Computed values

gaseous CrCp(CO)(NO), name: carbonyl(cyclopentadienyl)(nitrosyl)chromium / r2SCAN-D4//ωB97X-D3(BJ) (remark: not checked against measurements; a ground state's spin is unsure) / AIE 7.21 eV
gaseous NbF4(SMe2), name: (dimethyl sulfide)tetrafluoroniobium / ωB97M-V//ωB97X-D3(BJ) (remark: not checked against measurements) / AIE 7.18 eV
gaseous SeMe(NiPr2), name: (diisopropylamido)(methyl)selenium / r2SCAN-D4//ωB97X-D3(BJ) (remark: not checked against measurements; the ion is at best metastable) / AIE 6.76 eV
gaseous ZnBr2, name: zinc dibromide / PBE0-D3(BJ)//ωB97X-D3(BJ) (remark: not checked against measurements; this method's vertical and adiabatic electronic energies are in an impossible order, so at least one is poor) / AIE 10.53 eV